First-principles data

[r2SCAN, averaged at 300 K, over all directions] ordered Mg0.5Hg0.5O [No. 166]: average hole effective mass = 2.13 mₑ
[DFT-r2SCAN] Rh4B [No. 127], no spin: cell volume per atom = 13.1 Å3/atom
[the study of a defect in HSE06 (with r2SCAN+rVV10's lattice and size correction)] TlDyS2 [No. 166], interstitial H (remark: 4f levels left out): HSE06 acceptor ionisation energy of the defect, measured from the top of the valence band = 1.01 eV, distance of the deepest charge transition level from the closer band edge, calculated with HSE06 = 1.00 eV, depth of the hydrogen interstitial donor level below the conduction band edge, from HSE06 = 1.00 eV, HSE06 ΔE_form(H_i, q = +1) at the top of the valence band with the chemical potential taken from H2 gas = 0.97 eV
[evGW0] YAl3N4 [Cm]: calculated band gap = 4.24 eV